First-principles data

At the r²SCAN+rVV10 level, tricarbonyl(trimethylenemethane)ruthenium adsorbed on a full inhibitor layer of N,N-dimethylaniline (bound by PhNMe2 → C8H10N* + ½ H2; 2.2 per nm²), less one molecule per cell, on TiN (100), bare (supercell area of 1.78 nm²) (remark: its electronic state is in doubt) shows a shortest distance from the molecule's O to the surface's Ti of 2.40 Å, a h(Ru) of the precursor above the uppermost heavy atom of the unperturbed layer of -0.6 Å and a Bader charge of the adsorbate of -0.11 e.